DFT results

## Zn<sub>3</sub>AgY<sub>4</sub> in R-3m, No. 166
r²SCAN results
density of electronic states at ε<sub>F</sub>: 0.76 per eV per atom

## Co<sub>12</sub>Ti<sub>2</sub>P<sub>7</sub> in P-6, No. 174
r²SCAN results
density of electronic states at ε<sub>F</sub>: 0.40 per eV per atom

## ScZrP in P-62m
r²SCAN results
density of electronic states at ε<sub>F</sub>: 0.55 per eV per atom

## Sc<sub>6</sub>Sb<sub>2</sub>AsSe<sub>3</sub> in C2/m, No. 12
r²SCAN results
density of electronic states at ε<sub>F</sub>: 0.42 per eV per atom

## Ta6RhIr5 in Immm
r²SCAN results
density of electronic states at ε<sub>F</sub>: 0.69 per eV per atom

## La6PdAu in I4/mmm
r²SCAN results
density of electronic states at ε<sub>F</sub>: 1.15 per eV per atom

## In<sub>3</sub>Au<sub>2</sub>Ba in C2/m, No. 12
r²SCAN results
density of electronic states at ε<sub>F</sub>: 0.37 per eV per atom

## InMn<sub>2</sub>Ag<sub>2</sub>S<sub>6</sub> in C2/m, No. 12
r²SCAN results
density of electronic states at ε<sub>F</sub>: 0.29 per eV per atom